| Compound | Symmetry | Method | Result |
|---|---|---|---|
| 2H-MoS$_{2}$ | - | r2SCAN+rVV10 | rms displacement along one axis at 0 K (Mo) 0.032 Å; rms displacement along one axis at 0 K (S) 0.045 Å |
| Pt$_{5}$AgSi | P4/mmm | r2SCAN meta-GGA | rms displacement along one axis at 0 K (Pt) 0.031 Å; rms displacement along one axis at 0 K (Ag) 0.035 Å; rms displacement along one axis at 0 K (Si) 0.046 Å |
| pure-silica chabazite (SiO$_{2}$) | - | r2SCAN meta-GGA | rms displacement along one axis at 0 K (Si) 0.043 Å; rms displacement along one axis at 0 K (O) 0.066 Å |
| La$_{2}$MgZnS$_{5}$ | Cmc2$_{1}$ | r2SCAN meta-GGA | rms displacement along one axis at 0 K (La) 0.036 Å; rms displacement along one axis at 0 K (Mg) 0.060 Å; rms displacement along one axis at 0 K (Zn) 0.048 Å; rms displacement along one axis at 0 K (S) 0.051 Å |
| ThCu$_{2}$P$_{2}$ | P$\bar{3}$m1 | r2SCAN meta-GGA | rms displacement along one axis at 0 K (Th) 0.028 Å; rms displacement along one axis at 0 K (Cu) 0.049 Å; rms displacement along one axis at 0 K (P) 0.046 Å |
| La2CuS4 | P21/c | r2SCAN meta-GGA | rms displacement along one axis at 0 K (La) 0.038 Å; rms displacement along one axis at 0 K (Cu) 0.058 Å; rms displacement along one axis at 0 K (S) 0.055 Å |
| Mg$_{3}$MnNi$_{2}$ | Fd$\bar{3}$m | r2SCAN meta-GGA | rms displacement along one axis at 0 K (Mg) 0.058 Å; rms displacement along one axis at 0 K (Mn) 0.042 Å; rms displacement along one axis at 0 K (Ni) 0.043 Å |
| Cs$_{3}$Bi$_{2}$ | C2/c | r2SCAN+rVV10 | rms displacement along one axis at 0 K (Cs) 0.055 Å; rms displacement along one axis at 0 K (Bi) 0.046 Å |
| KBH$_{4}$ | P4$_{2}$/nmc | r2SCAN meta-GGA | rms displacement along one axis at 0 K (K) 0.067 Å; rms displacement along one axis at 0 K (B) 0.084 Å; rms displacement along one axis at 0 K (H) 0.159 Å |
| RbCd(NO$_{2}$)$_{3}$ | R3 | r2SCAN meta-GGA | rms displacement along one axis at 0 K (Rb) 0.056 Å; rms displacement along one axis at 0 K (Cd) 0.042 Å; rms displacement along one axis at 0 K (N) 0.066 Å; rms displacement along one axis at 0 K (O) 0.078 Å |
| Na$_{2}$Er$_{2}$B$_{2}$TeO$_{10}$ | P2$_{1}$/c | r2SCAN meta-GGA | rms displacement along one axis at 0 K (Na) 0.070 Å; rms displacement along one axis at 0 K (Er) 0.029 Å; rms displacement along one axis at 0 K (B) 0.052 Å; rms displacement along one axis at 0 K (Te) 0.028 Å; rms displacement along one axis at 0 K (O) 0.056 Å |
| Sr2Al6O11 | Pnnm | r2SCAN meta-GGA | rms displacement along one axis at 0 K (Sr) 0.043 Å; rms displacement along one axis at 0 K (Al) 0.042 Å; rms displacement along one axis at 0 K (O) 0.055 Å |